First-principles data

crystal & case & theory & remark & Ir 4f7/2 BE (vs. EF, one-point calibration to experiment) [eV] & Ir 4f7/2 CLS relative to the substrate component [eV] \\
\hline
bare Ir(111) surface & surface Ir atom (bonded to 9 Ir, and to C of the adsorbate; 0.1 Å above the adsorbate-free surface's top heavy atom) beside intact adsorbed CF3COOH, θ = 0.98 nm⁻² & PBEsol ΔSCF on r2SCAN+rVV10 geometries & its lab check passed, but had no case like this & 60.49 & -0.31 \\